Simulation summary

formula  space group  system  method  remark  result
monoclinic ZrO2  P21/c  C on O's site, in its lowest form at each charge  HSE06  not checked against measurements  formation energy relative to the unstrained crystal at -1.5% hydrostatic volume strain, charge -2, Fermi energy at the valence band edge 161 meV; formation energy relative to the unstrained crystal at +1.5% hydrostatic volume strain, charge -2, Fermi energy at the valence band edge -116 meV; formation enthalpy change of the defect in charge state -2 with -2% equibiaxial strain in the (001) plane, Fermi energy at the valence-band edge 441 meV; formation enthalpy change of the defect in charge state -2 with +2% equibiaxial strain in the (001) plane, Fermi energy at the valence-band edge -301 meV; ΔEf (q = -2, EF = E_VBM) at -1% strain under uniaxial stress along [100] 124 meV; ΔEf (q = -2, EF = E_VBM) at +1% strain under uniaxial stress along [100] -116 meV
the gas-phase dissociative ionization e⁻ + Si(OMe)3(OCH2CF3) → Si(OMe)2(OCH2CF3) + OCH3⁺ (rearranged) + 2 e⁻  -  -  PBE0-D3(BJ)//ωB97X-D3(BJ)  not checked against measurements  0 K thermochemical limit for the reaction 12.41 eV
bond cleavage in TaNI₂* yielding TaNI* + I* on ε-TaN(10-11) terminated by N atoms  -  -  rev-vdW-DF2  an earlier saddle may be higher  breaking Ta-I bond distance at the TS 3.95 Å; imaginary frequency of the transition state (magnitude, rigid slab) 12 cm⁻¹; Bader charge on the adsorbate in the transition state (net) -0.45 e; change in forward activation energy on including zero-point energy 0.00 eV
interstitial oxygen in amorphous gallium zinc oxide (Ga:Zn = 2:1)  -  site forming a peroxide in charge state 0, one O bonded to Ga (1.89 Å) and Zn (2.22 Å), the other to Ga (1.86 Å) and Zn (2.05 Å)  HSE06 (relaxed in HSE06)  a learned potential made the glass; not checked against measurements, and a related check on crystals missed; one site in one model  trap depth Ec − Et (0/-1) 1.38 eV; trap depth Ec − Et (-1/-2) 1.99 eV; trap level Et − Ev (0/-2) 1.66 eV; trap level Et − Ev (0/-1) 1.97 eV; trap level Et − Ev (-1/-2) 1.35 eV
low-density a-InGaZnO₄ model with ρ = 5.24 g·cm⁻³  -  O atom (bonded to 2 Ga and 1 Zn; 2.78 Å from the defect) at interstitial H (charge -1; as a hydroxyl; nearest metals Zn at 2.5 Å, In at 2.7 Å, Zn at 2.7 Å, Ga at 3.0 Å and Zn at 3.2 Å)  HSE06 on r2SCAN geometries  such values missed their lab check; a learned potential made the glass; metals trap two of the electrons, and in HSE06 such forms are almost never as stable as charge +1; includes a lasting rearrangement of the glass  C_Q(¹⁷O) 4.52 MHz
1T-ZrS₂ monolayer, free-standing, with adjacent upper-face and lower-face S vacancies at minimum separation and one K atom  -  -  HSE06+rVV10 on r2SCAN+rVV10 geometries  not checked against measurements; the empty opening is metastable  energy barrier for passing through the monolayer from the landing site 1.83 eV; Eb for penetration through the sheet, from the most stable site 2.15 eV
α-cristobalite SiO₂(101) surface with 4.9 single silanol groups per nm²  -  C atom (in C3H10HfNO2; bonded to 3 H and C) of the adsorbed product of the step O-Hf(NEtMe)2(OH)* + H2O → O-Hf(NEtMe)(OH)2* + HNEtMe (earlier: Hf(NEtMe)4 binds at O-H and loses NEtMe as HNEtMe, then H2O replaces the grafted group's NEtMe with OH, releasing HNEtMe), at a coverage of 0.61/nm²  HSE06 ΔSCF on r2SCAN+rVV10 geometries  not checked against measurements; the product may have lower forms  shift in C 1s binding energy from that of C bonded to 3 H and another C in tetrakis(ethylmethylamino)hafnium vapour 0.20 eV
nitrogen transfer from adsorbed CH₂N to the Si-terminated TiSi(210) surface (b < c < a setting) to form adsorbed CH₂  -  -  optB88-vdW//rev-vdW-DF2  the same calculation in rev-vdW-DF2 missed its lab check  intrinsic activation energy of the surface step, from the adsorbed reactant 1.56 eV
non-polar Pbcn phase of HfO₂ with 25% of the cations replaced by Zr  -  stress-free, Hf₂₄Zr₈O₆₄ SQS supercell, one configuration  HSE06 on r2SCAN+rVV10 geometries  not checked against measurements  E_HOMO − E_HOMO(polar Pca2_1 phase), anion-aligned -0.42 eV; E_CBM − E_CBM(polar Pca21 phase), aligned at the anions 0.13 eV
gas-phase reaction [GaH2Et]2 → 2 GaH2Et  -  -  ωB97M-V//PBE0-D3(BJ)  not checked against measurements  dissociation enthalpy (T = 298 K) 99.5 kJ/mol; G(products) − G(reactants) at 298 K and 1 bar 42 kJ/mol; G(products) − G(reactants) at 500 K and 1 bar 0.0 kJ/mol; G(products) − G(reactants) at 700 K and 1 bar -41 kJ/mol
the reaction Ir(C2H4)2(acac)* + O* → Ir(C2H4)2* + CH3C(O)2CHC(CH3)O* on Ir(211)  -  acac: acetylacetonate  RPBE//rev-vdW-DF2  only an estimate, as no saddle converged  activation energy Ea (reference: reactants adsorbed separately) 2.40 eV
gas-phase dissociative ionization e⁻ + SiHMe(OEt) → SiH(OEt)⁺ + CH3 + 2 e⁻  -  -  ωB97M-V//ωB97X-D3(BJ)  not checked against measurements  0 K thermochemical limit for the reaction 10.43 eV
dissociative electron capture by gaseous V(O)H₂ to give VH₂ + O⁻  -  -  B2GP-PLYP-D3(BJ)//ωB97X-D3(BJ)  not checked against measurements  0 K thermochemical limit for the reaction 5.25 eV
gaseous Pd(PMe3)  -  name: (trimethylphosphine)palladium  ωB97M-V without VV10//ωB97X-D3(BJ)  not checked against measurements  isotropic static electronic polarizability 15.0 Å3
AlN(0001), with three F for every four top Al atoms  -  etch step *AlF2 + HF(g) → *AlF2-F + H (on 1 N) (HF splitting its H-F bond), 1.00 nm² cell  HSE06-D3(BJ)//r2SCAN+rVV10  not checked against measurements; the polar slab has an unscreened field  E_ads of the reactant (negative if bound) -1.62 eV
BiCl₃(s)  -  molecular crystal, space group Pnma  rev-vdW-DF2  this method missed its lab check on differences between like compounds; probably too high, as the crystal has no thermal expansion or disorder; the crystal's bond lengths may be wrong, to judge by measurements  molar sublimation entropy Δ_subS_m(298 K, 1 bar) 187 J/(mol K)
gaseous acetic acid (AcOH)  -  C atom (bonded to 3 H and C), isolated molecule  PBEsol ΔSCF on r2SCAN+rVV10 geometries  -  C 1s XPS binding energy on the vacuum scale with single-line experimental calibration 291.56 eV; ΔBE(C 1s) vs. gas-phase CH₄ (reference C bonded to 4 H) 0.72 eV
polar orthorhombic (Pca21) ZrO2 with La on 6.25% of the cation sites and compensating vacancies on 1.56% of the O sites  -  stress-free, one quasi-random Zr30La2O63 cell, lowest unconstrained path found for polarization reversal in 32 formula units  HSE06 on r2SCAN+rVV10 geometries  -  theoretical band-gap energy (at the transition state) 5.15 eV
surface step CH₃C(O)CHC(CH₂)O* + O* → CH₂C(O)CHC(CH₂)O* + OH* on the (0001) face of cobalt  -  -  harmonic transition-state theory on RPBE//rev-vdW-DF2  the barrier may be too low, as DFT didn't follow the whole path  log10 of the forward rate coefficient in s⁻¹ per surface site at 200 °C, for unit coverages of the reactants 3.6; log10 of the forward rate coefficient in s⁻¹ per surface site at 300 °C, for unit coverages of the reactants 5.2; log10 of the forward rate coefficient in s⁻¹ per surface site at 400 °C, for unit coverages of the reactants 6.3; log10 of the reverse rate constant in s⁻¹ at 300 °C, per site at unit coverages 8.5
WCl₅ on a-Si₃N₄ with 4.3 NH₂ and 4.3 NH per nm²  -  not dissociated, surface concentration 0.86E14 cm-2  r2SCAN+rVV10  one small patch, and a learned potential made the glass; the surface is metastable, as it has a lower form; a bond of the surface opens  Bader charge on the adsorbate (net, positive for electron loss) -0.48 e; shift in the local vacuum level above the surface upon adsorption 1.84 eV; modulus of the adsorbate's Hirshfeld-projected spin magnetic moment 1.02 Bohr magnetons
a 7-layer stack of WSe2 in AbA BcB CaC AbA BcB CaC AbA stacking  -  sites lettered from the bottom, anions in capitals  HSE06 on r2SCAN+rVV10 geometries  not checked against measurements  vacuum-aligned VBM at Γ (upper-side vacuum) -5.311 eV; wavefunction weight on layer 1 from the bottom at the valence band edge Ev 0.00 %; wavefunction weight on layer 2 from the bottom at the valence band edge Ev 0.00 %; wavefunction weight on layer 3 from the bottom at the valence band edge Ev 2 %; wavefunction weight on layer 4 from the bottom at the valence band edge Ev 11 %; wavefunction weight on layer 5 from the bottom at the valence band edge Ev 31 %
amorphous mixed oxide of indium, gallium and zinc in the atomic proportions 1:3:2  -  Ga atom (bonded to 5 O; to 6 O without the defect; 3.85 Å from the defect) at interstitial H (charge -1; as a hydroxyl; nearest metals Zn at 2.4 Å, In at 2.7 Å, Ga at 2.7 Å, Zn at 2.7 Å and In at 2.8 Å)  r²SCAN  not checked against measurements; a learned potential made the glass; metals trap two of the electrons, and in HSE06 such forms are almost never as stable as charge +1; includes a lasting rearrangement of the glass; without the cell's charged background, about 0.2 eV higher per unit of positive charge; with the core hole its sign may differ  initial-state ΔBE(Ga 1s) vs. the Ga mean in the defect-free film -0.34 eV; initial-state ΔBE(Ga 1s) vs. the same atom without the defect 0.11 eV
Mo(110) with half a monolayer of O adsorbed at three-fold hollows in a (2×1) pattern  -  surface Mo atom (bonded to 2 O and 10 Mo, and to O of the adsorbate; 1.1 Å below the adsorbate-free surface's top heavy atom) beside intact adsorbed iPrOH, at a coverage of 0.89/nm²  PBEsol ΔSCF on r2SCAN+rVV10 geometries  -  binding energy Eb of the molybdenum 3d5/2 level with respect to the Fermi energy after calibration to one experimental line 228.32 eV; Mo 3d5/2 relative binding energy (substrate line set to zero) 0.43 eV
gaseous ScCl3(OMe2)  -  name: trichloro(dimethyl ether)scandium  ωB97M-V//ωB97X-D3(BJ)  -  Sc 3d AO contribution to the excess-electron MO (optimized anion) 61 %; Sc 4s AO contribution to the excess-electron MO (optimized anion) 14 %; excess-electron MO fraction outside the free atoms' occupied AO shells (optimized anion) 22 %; RMS radius of the excess-electron orbital in the relaxed anion 1.5 Å